Calculated properties

HgMgSeTe (space group #156) by HSE06 hybrid DFT => calculated minimum vertical band gap 0.990 eV